Computed values

We ran BEEF-vdW on Pt1 U1 (001) in Cmcm (7.9 Å thick layer) and found that its magnetic moment is 1.01 μB/atom.
When the (111) surface of Ca6Sn2O in Fm-3m (16.9 Å film) is calculated with PBEsol+D3(BJ), the work function is 3.32 eV.
We ran MACE-MPA-0 (machine-learned potential) on Ba3O2 in I41md (remark: without LO-TO splitting) and found that its highest optical phonon frequency at Γ is 318 cm⁻¹.
We ran r2SCAN on the (100) surface of ScGeO in P4/nmm (5.5 Å film) (remark: doubtful) and found that its mean density of states in a window of roughly ±0.2 eV centred on E_F is 0.232 states/eV per atom.
We ran optB86b-vdW on O8 Si1 Sr1 V2 (11-20) in P-3 (7.9 Å thick layer) and found that its computed band gap is 0.00 eV.
When Ba2 Se3 in Cmc21 is calculated with HSE06, the computed band gap is 1.81 eV.
We ran HSE06 on As2 Ba1 Cd1 Sr1 in Cmc21 and found that its computed direct band gap is 1.203 eV.
When Fe_Ni in epsilon-FeSi-type NiSi (substitution level 1/16) is calculated with PBEsol (remark: doubtful: the average over energy may be far from the value at the Fermi level itself, and can even change the other way), the mean density of states in a window of roughly ±0.4 eV centred on E_F is 0.345 states/eV per atom.